Calculated properties

r2SCAN+rVV10 predicts that C2H3InO5 (I-42d) has a ⟨q_Bader⟩(In) of 2.07 e, a ⟨q_Bader⟩(H) of 0.30 e, a ⟨q_Bader⟩(C) of 1.68 e and a ⟨q_Bader⟩(O) of -1.27 e.

r2SCAN+U predicts that Li6FeO4 (P4_2/nmc) has a ⟨q_Bader⟩(Li) of 0.88 e, a ⟨q_Bader⟩(Fe) of 1.26 e and a ⟨q_Bader⟩(O) of -1.63 e.

r2SCAN meta-GGA gives Sr2Ga2Ge (C2/m) a ⟨q_Bader⟩(Sr) of 1.33 e, a ⟨q_Bader⟩(Ga) of -0.76 e and a ⟨q_Bader⟩(Ge) of -1.15 e.

r2SCAN+rVV10 gives Cs6ZnS4 (P63mc) a ⟨q_Bader⟩(Cs) of 0.75 e, a ⟨q_Bader⟩(Zn) of 0.88 e and a ⟨q_Bader⟩(S) of -1.35 e.

r2SCAN meta-GGA gives Co6GaB2 (Immm) a ⟨q_Bader⟩(Co) of 0.09 e, a ⟨q_Bader⟩(Ga) of 0.29 e and a ⟨q_Bader⟩(B) of -0.41 e.

r2SCAN meta-GGA predicts that AcGeF7 (P2_1/m) has a ⟨q_Bader⟩(Ac) of 2.56 e, a ⟨q_Bader⟩(Ge) of 2.84 e and a ⟨q_Bader⟩(F) of -0.77 e.

r2SCAN+U gives Na2CuMnF8 (Cmmm) a ⟨q_Bader⟩(Na) of 0.91 e, a ⟨q_Bader⟩(Cu) of 1.45 e, a ⟨q_Bader⟩(Mn) of 2.28 e and a ⟨q_Bader⟩(F) of -0.69 e.

r2SCAN+U gives CaMnO2Cl (C2/m) a ⟨q_Bader⟩(Ca) of 1.61 e, a ⟨q_Bader⟩(Mn) of 1.78 e, a ⟨q_Bader⟩(O) of -1.28 e and a ⟨q_Bader⟩(Cl) of -0.83 e.

r2SCAN meta-GGA gives La4Ru2In5 (P2/m) a ⟨q_Bader⟩(La) of 1.26 e, a ⟨q_Bader⟩(Ru) of -1.28 e and a ⟨q_Bader⟩(In) of -0.49 e.

r2SCAN meta-GGA gives Ag2In4Ga (C2/m) a ⟨q_Bader⟩(Ag) of -0.36 e, a ⟨q_Bader⟩(In) of 0.23 e and a ⟨q_Bader⟩(Ga) of -0.21 e.

r2SCAN meta-GGA gives Sr5Pd3 (I4/mcm) a ⟨q_Bader⟩(Sr) of 1.16 e and a ⟨q_Bader⟩(Pd) of -1.91 e.

r2SCAN meta-GGA gives Ca2Ru2CAs2 (C2/m) a ⟨q_Bader⟩(Ca) of 1.43 e, a ⟨q_Bader⟩(Ru) of -0.11 e, a ⟨q_Bader⟩(C) of -1.04 e and a ⟨q_Bader⟩(As) of -0.80 e.

r2SCAN meta-GGA predicts that Sr4AgAuN (Cmcm) has a ⟨q_Bader⟩(Sr) of 1.33 e, a ⟨q_Bader⟩(Ag) of -1.60 e, a ⟨q_Bader⟩(Au) of -1.70 e and a ⟨q_Bader⟩(N) of -2.00 e.

r2SCAN+rVV10 gives K3La2CeS6 (C2/m) a ⟨q_Bader⟩(K) of 0.81 e, a ⟨q_Bader⟩(La) of 1.92 e, a ⟨q_Bader⟩(Ce) of 1.89 e and a ⟨q_Bader⟩(S) of -1.36 e.

r2SCAN meta-GGA predicts that Sr5Pd2Au2 (Cmce) has a ⟨q_Bader⟩(Sr) of 1.29 e, a ⟨q_Bader⟩(Pd) of -1.64 e and a ⟨q_Bader⟩(Au) of -1.59 e.

r2SCAN meta-GGA predicts that NbMn4Pt15 (P4/mmm) has a ⟨q_Bader⟩(Nb) of 1.75 e, a ⟨q_Bader⟩(Mn) of 1.12 e and a ⟨q_Bader⟩(Pt) of -0.41 e.

r2SCAN meta-GGA predicts that ScCoZn11 (C2/m) has a ⟨q_Bader⟩(Sc) of 1.55 e, a ⟨q_Bader⟩(Co) of -0.35 e and a ⟨q_Bader⟩(Zn) of -0.11 e.

r2SCAN meta-GGA gives CaAgIn6 (P4/mmm) a ⟨q_Bader⟩(Ca) of 1.43 e, a ⟨q_Bader⟩(Ag) of -0.57 e and a ⟨q_Bader⟩(In) of -0.14 e.

r2SCAN+rVV10 predicts that Y5SbS5 (C2/m) has a ⟨q_Bader⟩(Y) of 1.85 e, a ⟨q_Bader⟩(Sb) of -1.82 e and a ⟨q_Bader⟩(S) of -1.48 e.

r2SCAN meta-GGA predicts that PmF3 (I4/mmm) has a ⟨q_Bader⟩(Pm) of 2.44 e and a ⟨q_Bader⟩(F) of -0.81 e.

r2SCAN meta-GGA gives La2N2Te (C2/c) a ⟨q_Bader⟩(La) of 1.76 e, a ⟨q_Bader⟩(N) of -1.14 e and a ⟨q_Bader⟩(Te) of -1.25 e.

r2SCAN+rVV10 gives K3Sn2Br7 (I4/mmm) a ⟨q_Bader⟩(K) of 0.90 e, a ⟨q_Bader⟩(Sn) of 1.17 e and a ⟨q_Bader⟩(Br) of -0.72 e.

r2SCAN+rVV10 gives Y6PTe3Se2 (C2/m) a ⟨q_Bader⟩(Y) of 1.67 e, a ⟨q_Bader⟩(P) of -2.38 e, a ⟨q_Bader⟩(Te) of -1.45 e and a ⟨q_Bader⟩(Se) of -1.65 e.

r2SCAN meta-GGA gives KCuMnSe3 (P2_1/m) a ⟨q_Bader⟩(K) of 0.82 e, a ⟨q_Bader⟩(Cu) of 0.39 e, a ⟨q_Bader⟩(Mn) of 1.19 e and a ⟨q_Bader⟩(Se) of -0.80 e.

r2SCAN+rVV10 predicts that C12H8N2O6S (P21) has a ⟨q_Bader⟩(C) of 0.02 e, a ⟨q_Bader⟩(H) of 0.12 e, a ⟨q_Bader⟩(O) of -0.77 e, a ⟨q_Bader⟩(N) of 0.40 e and a ⟨q_Bader⟩(S) of 2.66 e.

r2SCAN meta-GGA gives VNiAs (P-62m) a ⟨q_Bader⟩(V) of 1.12 e, a ⟨q_Bader⟩(Ni) of -0.16 e and a ⟨q_Bader⟩(As) of -0.96 e.

r2SCAN+rVV10 gives In11Se16 (P-4m2) a ⟨q_Bader⟩(In) of 1.20 e and a ⟨q_Bader⟩(Se) of -0.82 e.

r2SCAN meta-GGA gives MgGa2Ge (P4/mmm) a ⟨q_Bader⟩(Mg) of 1.60 e, a ⟨q_Bader⟩(Ga) of -0.33 e and a ⟨q_Bader⟩(Ge) of -0.94 e.

r2SCAN meta-GGA predicts that La3Pt4Zn2 (C2/m) has a ⟨q_Bader⟩(La) of 1.60 e, a ⟨q_Bader⟩(Pt) of -1.30 e and a ⟨q_Bader⟩(Zn) of 0.20 e.

r2SCAN meta-GGA gives MgIr2Al2 (P4/mbm) a ⟨q_Bader⟩(Mg) of 1.57 e, a ⟨q_Bader⟩(Ir) of -2.88 e and a ⟨q_Bader⟩(Al) of 2.09 e.

r2SCAN meta-GGA predicts that LaIrAl2 (Cmcm) has a ⟨q_Bader⟩(La) of 1.42 e, a ⟨q_Bader⟩(Ir) of -4.02 e and a ⟨q_Bader⟩(Al) of 1.30 e.

r2SCAN meta-GGA gives Mg4GaSn (C2/m) a ⟨q_Bader⟩(Mg) of 1.27 e, a ⟨q_Bader⟩(Ga) of -2.40 e and a ⟨q_Bader⟩(Sn) of -2.67 e.